Formula & Space group & Case & Method & Remark & Total spin moment per cell [Bohr magnetons] & max. atomic spin moment m$_s$ [Bohr magnetons] \\
\hline
RbAsO$_2$ & Pbcm & neutral v$_{\mathrm{As}}$ defect, 32 atoms/cell & AM05 & - & 1 & 0.524 \\
ordered In$_{0.4}$Al$_{0.6}$P & Cm & neutral v$_{\mathrm{P}}$ defect (site 3 of 5), 30 atoms/cell & N12 & doubtful & 0.219 & 0.019 \\
MgCu$_2$SiS$_3$Se & Cm & Br$_{\mathrm{S}}$ defect (site 2 of 2), 1 out of 12 & DFT-LDA & - & 0.990 & 0.509 \\
α-PbO2-type SnO$_2$ & - & Li$_{\mathrm{Sn}}$ defect, 1 out of 16 & DFT-LDA & - & 3 & 0.493 \\
ordered Ga$_{0.75}$Al$_{0.25}$As$_{0.125}$Sb$_{0.875}$ & P3m1 & neutral v$_{\mathrm{Ga}}$ defect (site 2 of 6), 48 atoms/cell & r2SCAN+D3(BJ) & doubtful: the moment doesn't fit the electron count, so bands are partly filled on this k-mesh & 0.778 & 0.158 \\
delafossite AgAlO$_2$ & R$\bar{3}$m & Hg$_{\mathrm{Al}}$ defect, 1 out of 7 & DFT (r2SCAN) & - & 1 & 0.150 \\
ilmenite-type NiTiO$_3$ & - & Ga$_{\mathrm{Ti}}$ defect, 1 out of 8 & GAM & not the ground state & 17 & 1.563 \\
BaMgAsH & P4/nmm & neutral H$_{\mathrm{i}}$ defect, 32 atoms/cell & r2SCAN+D3(BJ) & - & 1 & 0.207 \\
ordered Cs$_2$Cd$_{0.5}$Zn$_{0.5}$Pb & C2/m & Au$_{\mathrm{Cd}}$ defect, 1 out of 4 & DFT (r2SCAN) & - & 1 & 0.088 \\
Ba2LaCu5S6 & C2/m & N substituting for S (3-fold site), 1 in 12 & AM05 & doubtful: the moment doesn't fit the electron count, so bands are partly filled on this k-mesh & 0.800 & 0.129 \\
HgMnO$_3$ & R$\bar{3}$ & neutral H$_{\mathrm{i}}$ defect, 30 atoms/cell & LDA+U & - & 1 & 3.725 \\
SiWO5 & C2/c & B substituting for Si, 1 in 4 & DFT (r2SCAN) & - & 1 & 0.087 \\